Compound	Symmetry	Theory	Result
Y6IrCl10	P-1	r2SCAN+rVV10	density of states at the Fermi level 0.094 per eV per atom
SrLa5P6	C2/m	r2SCAN+rVV10	volume-specific absorption cross-section σ_abs/V of a small sphere in H₂O (400–700 nm) 13 μm²/μm³; volume-specific absorption cross-section σ_abs/V of a small sphere in H₂O (700–1350 nm) 8.1 μm²/μm³